YAuBi2 (P4/nmm), (101) surface, 8.3 Å film
functional: optB86b-vdW
WF: 4.29 eV

Rb2PtH6 (Fm-3m), (110) surface, 6.0 Å film
functional: DFT-PBEsol
specific surface energy: 0.19 J m-2

ScHf3Zn8 (P3m1), neutral C interstitial, 36-atom cell
functional: DFT-r2SCAN
largest displacement of a host atom: 0.386 Å

rock-salt lead polonide, (001) slab, 9.9 Å thick
functional: DFT-HSE06
mean nearest-neighbour distance: 3.235 Å
film thickness (nucleus to nucleus): 6.611 Å
shortest interatomic distance d_min: 3.164 Å

tetragonal ZrHfSc6Mg4 (I4/mmm)
functional: DFT-PBEsol
longitudinal acoustic velocity (polycrystalline average): 5.138 km/s
transverse acoustic velocity v_T in polycrystalline form: 2.956 km/s
Debye temperature from elastic constants: 344.8 K

orthorhombic RhLaMgSi2 (F222)
functional: DFT-HSE06
V/N: 18.6 Å³/atom

hexagonal BeLiAs (P63mc), (11-20) slab, 5.8 Å thick
functional: MACE-MPA-0 (machine-learned potential)
specific surface energy: 0.72 J m-2

RuZn6 (Fm-3m), In substituting for Zn, 1 in 24
functional: DFT-HSE06
DOS near E_F (about ±0.4 eV): 0.302 states/eV per atom

AgInTeSe (Pc)
functional: DFT-PBEsol
mixing enthalpy with respect to Pna21 AgInSe2 and Pna21 AgInTe2: 8.118 meV per atom

CaGeO3 (C2/c), (001) surface, 10.7 Å film
functional: DFT-HSE06
calculated electronic band gap: 4.56 eV

rhombohedral AuCaBa2 (R3m)
functional: PET-MAD-S 1.6 (machine-learned potential)
remark: without LO-TO splitting
highest phonon wavenumber at q = 0 (without LO–TO splitting): 151 cm⁻¹

ZrSnS3Se (Imm2), neutral Se vacancy, 24-atom cell
functional: DFT-HSE06
calculated widest band gap in the vicinity of the Fermi level: 0.615 eV
calculated HOMO-LUMO energy gap ΔE_HL: 0.000 eV

CaMgIn (P4/nmm)
functional: BEEF-vdW
C11: 28.83 GPa
C12: 42.75 GPa
C13: 25.07 GPa
C33: 53.25 GPa
C44: 21.64 GPa

tetragonal Ga4Au3IrLa2 (P-4m2), V(Ga)^0 defect (site 1 of 3), supercell size: 30 atoms, reference: pure elements
functional: PET-OMat-S (machine-learned potential)
formation energy E_f: 1.19 eV

Ag2ZnSiO4 (Pc), Hg substituting for Zn, 1 in 4
functional: DFT-HSE06
calculated widest band gap in the vicinity of the Fermi level: 1.891 eV
calculated HOMO-LUMO energy gap ΔE_HL: 1.891 eV

tetragonal CaSrBa2 (P4mm), (110) slab, 16.9 Å thick
functional: DFT-HSE06
remark: doubtful: it includes the strain energy of another functional's geometry
specific surface energy: 0.37 J m-2

BaPtTeO6 (P312)
functional: SevenNet-l3i5 (machine-learned potential)
ΔE_f: -1.38 eV atom⁻¹

monoclinic AgKCsSb (P21/m), Si(Sb) defect, substituted fraction x = 1/8
functional: B1WC
calculated widest band gap in the vicinity of the Fermi level: 1.261 eV
calculated HOMO-LUMO energy gap ΔE_HL: 1.261 eV
total spin magnetic moment of the cell: 1 μ_B
largest local spin magnetic moment μ_spin: 0.172 μ_B

Cd7S4Se2Te (R3m), neutral Se vacancy (site 2 of 2), 42-atom cell
functional: DFT-HSE06
mean outward relaxation of the nearest neighbours around the defect: -0.327 Å
largest displacement of a host atom: 0.660 Å

hexagonal Co2La (P6/mmm), (11-20) slab, 3.9 Å thick
functional: DFT-r2SCAN
magnetic moment per atom: 0.90 μB/atom

V6WMo (Amm2), neutral Mo vacancy, 32-atom cell
functional: DFT-HSE06
DOS near E_F (about ±0.4 eV): 1.003 states/eV per atom

rhombohedral Sn6CuCo (R-3)
functional: DFT-PBEsol
bulk modulus B_0: 69 GPa

trigonal Sn7Ge6Si3 (P3m1), Al(Sn) defect (site 5 of 7), substituted fraction x = 1/21
functional: DFT (LDA)
DOS near E_F (about ±0.4 eV): 0.133 states/eV per atom

tetragonal AlMg2NaS4 (I-42m)
functional: MACE-MPA-0 (machine-learned potential)
G_H: 15.60 GPa
Young's modulus (Voigt–Reuss–Hill average): 42.18 GPa
C11: 74.90 GPa
C12: 38.84 GPa
C13: 44.08 GPa
C33: 45.30 GPa

monoclinic InTi2ZrB (P2/m), Hf(Zr) defect, substituted fraction x = 1/6
functional: DFT-PBEsol
DOS near E_F (about ±0.4 eV): 0.684 states/eV per atom

trigonal Hg4Cd2STe5 (P3m1), S(Te)^0 defect (site 5 of 5), 36-site supercell
functional: DFT-r2SCAN
mean outward relaxation of the nearest neighbours around the defect: -0.208 Å
largest displacement of a host atom: 0.266 Å

rhombohedral RuLa2SrO6 (R-3), N(O) defect, substituted fraction x = 1/24
functional: r²SCAN+rVV10
total spin magnetic moment of the cell: 9 μ_B
largest local spin magnetic moment μ_spin: 1.469 μ_B

trigonal AlFe8Ti3 (P3m1), Mg(Ti) defect (next to 1 Al, 12 Fe and 3 Ti), substituted fraction x = 1/9
functional: DFT-r2SCAN
remark: doubtful
unit-cell parameter a: 4.816 Å
unit cell dimension c: 7.839 Å
average distance from the impurity site to the 16 nearest atoms: 2.855 Å
relative change in volume per atom: 0.284 %

cubic Rh7Sc4Ge6 (Im-3m), Bi(Ge) defect, 16.7% Bi-doped
functional: mBEEF
DOS near E_F (about ±0.4 eV): 0.378 states/eV per atom

ZnAlNO (Pca21), (100) surface, 8.2 Å film
functional: r²SCAN+D3(BJ)-ATM
calculated electronic band gap: 2.25 eV

orthorhombic ReMoW2S8 (Imm2), Ta(W) defect, substituted fraction x = 1/4
functional: MACE-MPA-0 (machine-learned potential)
remark: doubtful: it includes the strain energy of another functional's geometry
substitution energy: -0.07 eV

monoclinic ZnMg3Ca (P21/m)
functional: MACE-MPA-0 (machine-learned potential)
ΔE_f: -0.12 eV atom⁻¹